When WAu5 (P-62m) is calculated with EAM (force field), the average volume per atom is 17 Å^3/atom.
We ran HSE06 on RhCo4Ga5 (P4/mmm) (uniaxial strain ∥ [001]: -1%) and found that its net magnetization is 0.3 μB/atom.
We ran HSE06 on PbRuO3 (P21/m) and found that its average volume per atom is 13 Å^3/atom.
We ran SCAN on Mg3VRh4 (R-3m) and found that its DOS within ~0.2 eV of EF is 0.424 states/eV per atom.
We ran r2SCAN+D3(BJ) on 1T-NbTe2 (P-3m1) and found that its DOS within ~0.2 eV of EF is 0.616 states/eV per atom and its Fermi-surface average of vF is 4.638 10⁵ m/s.
We ran PBEsol on monoclinic In2Ge2O7 ((100) biaxial strain, ε = -1.2%) and found that its elastic strain energy is 2.018 meV atom⁻¹ and its direction-averaged in-plane stress σip (positive for tension) is -1.915 GPa.
We ran r2SCAN on VAu (P21/m) and found that its unit cell dimension a is 2.751 Å, its b lattice parameter is 2.770 Å, its c lattice constant is 8.165 Å, its volumetric mass density is 13.25 g/cc, its mean nearest-neighbor separation is 2.616 Å and its conventional-cell β is 93.14 °.
When β-Po is calculated with HSE03, the bulk modulus B0 is 51 GPa.
When La2Pd4GaAl3 (P-4m2) (uniaxial strain ∥ [001]: -2.4%) is calculated with HSE06, the DOS within ~0.2 eV of EF is 0.450 states/eV per atom and the uniaxial tensile stress (negative in compression) is -2.072 GPa.
When CaInBr3 (R3m) is calculated with AFQMC, the cohesive energy of the solid is 3.415 eV atom⁻¹.
We ran TM on 2H-CuCrO2 ((0001) biaxial strain, ε = +1.5%) and found that its net magnetization is 0.8 μB/atom.
We ran SCAN on CHCl3 (P63) (P = 3 GPa) and found that its directionally averaged hole effective mass (harmonic mean) is 3.042 mₑ.
We ran SCAN0 on Sc2GeS4 (C2/m) and found that its computed energy gap is 2.0 eV.
When WCo2Cu (I4/mmm) is calculated with PBEsol, the volumetric mass density is 13.12 g/cc, the mean nearest-neighbor separation is 2.508 Å, the unit cell dimension a is 3.688 Å, the c lattice constant is 6.796 Å and the W-site bond length averaged over the 12 nearest neighbours is 2.541 Å.
We ran PBEsol on Rh6PdCu (C2/m) ((001)-plane biaxial strain: +1.5%, cell clamped out of plane) and found that its DOS within ~0.4 eV of EF is 1.407 states/eV per atom, its elastic strain energy is 11.15 meV atom⁻¹ and its direction-averaged in-plane stress σip (positive for tension) is 8.412 GPa.
We ran PBEsol on In6BAsP2Sb4 (Cm) and found that its average volume per atom is 28 Å^3/atom.